Crystal  System  Functional  Remark  ΔE of incorporation (negative = energetically favorable) [eV]
clean Si(001)-2×1 whose outermost atomic layer is As  reaction N (adatom) + As (top layer) → N (top layer) + As (adatom) (incorporation of an adatom), 2.36 nm² cell  HSE06-D3(BJ)//r²SCAN+rVV10  not checked against measurements  -1.05
GaSb(110) clean surface  reaction Sn (adatom) + Ga (top layer) → Sn (top layer) + Ga (adatom) (incorporation of an adatom), 1.58 nm² cell  r²SCAN+rVV10  not checked against measurements  -0.10